Simulation summary

crystal  space group  functional  result
HgZn4SSe4  I-4m2  HSE  computed smallest direct gap 1.637 eV
Ca4AsSe2Cl  I4/mmm  r²SCAN  highest zone-centre vibration of the computed cell 222.0 cm⁻¹